Computed values

compound & system & theory & remark & result \\
\hline
H diffusion along the Σ13 (31-40)[0001] symmetric tilt grain boundary in hcp Ru & - & GGA-PBEsol & the same calculation in r2SCAN missed its lab check & interstitial H E$_m$ ∥ [0001] 0.24 eV; interstitial H E$_m$ ∥ [5$\bar{7}$20] 0.86 eV \\
H diffusion along the coincidence interface of Mo(110) with β-Si3N4(0001) & matched at 15:2 surface cells, rotated by 19.5°, Si3N4 strained by 3.6% and 1.5% & RPBE & the same calculation in r2SCAN missed its lab check; an idealized interface & interstitial H E$_m$ ∥ [$\bar{1}$11] 1.09 eV; interstitial H E$_m$ ∥ [1$\bar{1}$2] 0.84 eV \\
hydrogen grain-boundary diffusion along the CSL Σ5 (210)[001] symmetric tilt boundary in face-centred cubic silver & - & GGA-PBEsol & the same calculation in r2SCAN missed its lab check & interstitial H E$_m$ ∥ [001] 0.15 eV; interstitial H E$_m$ ∥ [1$\bar{2}$0] 0.18 eV \\
H diffusion along the bcc W Σ5[001](310) STGB & - & r2SCAN meta-GGA & this method missed its lab check & interstitial H E$_m$ ∥ [001] 0.36 eV; interstitial H E$_m$ ∥ [1$\bar{3}$0] 0.65 eV \\
H diffusion along the Σ5 (001) twist grain boundary in fcc Cu & - & RPBE & the same calculation in r2SCAN missed its lab check & interstitial H E$_m$ ∥ [310] 0.22 eV; interstitial H E$_m$ ∥ [$\bar{1}$30] 0.22 eV \\
H transport along the Σ11 (113)/[1$\bar{1}$0] symmetric tilt grain boundary in face-centred cubic Ir & - & GGA-PBEsol & the same calculation in r2SCAN missed its lab check & interstitial H E$_m$ ∥ [1$\bar{1}$0] 0.23 eV; interstitial H E$_m$ ∥ [33$\bar{2}$] 0.63 eV \\